Computed values

1. HfTiSi2 in Pmc2_1, under biaxial strain of -0.75% in the (001) plane: PBE lattice parameter along the a axis 3.691 Å, lattice parameter b 5.104 Å, cell parameter along the c axis 6.794 Å, D_calc 7.331 g/cm^3, nearest-neighbor distance averaged over all atoms 2.527 Å, distance from titanium to the closest atom in its first coordination shell 2.647 Å
2. Sn2SeTe in R-3m, +4.5% strain applied along the [1-100] axis: LDA volume 28.4 Å3/atom
3. Ni4AuCuSn2 in R-3m, +1.5% biaxial strain in the (0001) plane: PBE near-Fermi-level density of states (DOS, window half-width ≈ 0.2 eV) 0.590 states/eV per atom, E_strained − E_unstrained 5.018 meV/atom, avg. in-plane stress (+ = tension) 3.552 GPa
4. rhombohedral CsGeBr3 in R3m, +0.75% shear strain between [0001] and [11-20]: HSE06@PBE theoretical minimum direct energy gap 0.961 eV